With HSE06 ΔSCF on r2SCAN+rVV10 geometries, we obtain for a surface Hf atom (bonded to 6 O, and to N of the adsorbate; 0.8 Å below the adsorbate-free surface's top heavy atom; one of 2 alike) beside intact adsorbed Ta(NMe2)5 on clean (1̄11) face of HfO₂ in the monoclinic phase (surface coverage 0.76 nm⁻²) (remark: its lab check passed, but had no case like this; partly dissociated, with a bond stretched by over 18%; less sure for a transition metal in a compound) a ΔEB(Hf 4f7/2) relative to the substrate line of -0.10 eV.